First-principles data

[r2SCAN] alpha-quartz silicon dioxide (P3_221), carbon–germanium complex (C(O)–Ge(Si)), charge -1, C1 symmetry, atom: the defect's C, with 1 Si and 1 Ge as neighbours: Si-C-Ge angle = 120 deg